Simulation summary

1. GaInN2 in P3m1: GGA-PBE (remark: doubtful: the gap is so narrow that the bands may be inverted) m_h* (harmonic average over directions) 0.095 m0
2. HfGeO4 in P-4m2, at the lattice parameters of HfVO4: GGA-PBE (remark: doubtful) m_h* (harmonic average over directions) 2.052 m0
3. Hf2SnO6 in P-3m1, at the lattice parameters of Hf2TiO6: GGA-PBE m_h* (harmonic average over directions) 0.940 m0
4. ScAl3B2N6 in P3m1: LAK m_h* (harmonic average over directions) 0.792 m0